Computed values

* Y2AlIrW2O12 in P21: r²SCAN shear modulus 93 GPa, Young's modulus 239 GPa
* Al2SnTe in I-42d: r2SCAN+rVV10 shear modulus 26 GPa, Young's modulus 66 GPa